Cl12F4Fe4Si (space group F-43m) by r²SCAN+U+rVV10 -> density 2.54 g/cm³, energy above competing phases 93 meV/atom
BiGaO4 (space group I41md) by r²SCAN -> density 8.02 g/cm³, cohesive energy 4.10 eV/atom, states at Fermi level 0.011 per eV per atom
CrLu2N9Sc6 (space group R-3) by HSE06 -> density 6.39 g/cm³, energy above competing phases 47 meV/atom
KO6RuSrTi (space group Pmmm) by r²SCAN -> density 5.20 g/cm³, energy above competing phases 13 meV/atom, cohesive energy 5.50 eV/atom
FePdF4 (space group P-3) by r²SCAN+U -> density 4.56 g/cm³, energy above competing phases 85 meV/atom, states at Fermi level 0.08 per eV per atom
Si4TiV (space group Amm2) by r²SCAN -> density 4.34 g/cm³, energy above competing phases 105 meV/atom, cohesive energy 5.07 eV/atom, states at Fermi level 0.45 per eV per atom
PtTi2Te4 (space group P21/m) by r²SCAN+rVV10 -> density 7.28 g/cm³, energy above competing phases 93 meV/atom, cohesive energy 4.42 eV/atom, states at Fermi level 0.43 per eV per atom
Cu7Hf2 (space group C2/m), spin polarisation off by r²SCAN -> density 10.95 g/cm³, cohesive energy 4.61 eV/atom, states at Fermi level 0.555 per eV per atom
Cr4HfTa (space group F-43m) by r²SCAN -> density 11.13 g/cm³, cohesive energy 4.65 eV/atom, states at Fermi level 0.522 per eV per atom
B2BiSe6 (space group P2/c) by r²SCAN+rVV10 -> density 4.71 g/cm³, energy above competing phases 39 meV/atom, cohesive energy 3.68 eV/atom
Ca3MoO5 (space group C2/m) by r²SCAN -> density 4.10 g/cm³, energy above competing phases 53 meV/atom, cohesive energy 5.75 eV/atom
2H-silicon carbide (space group P63mc) by r²SCAN -> density 3.22 g/cm³, cohesive energy 6.44 eV/atom [expt.: density = 3.2 g/cm³ (2H wurtzite, single crystal, X-ray density, X-ray diffraction); SiC (phase not stated): cohesive energy = 295 kcal/mol (four-coordinate structure)]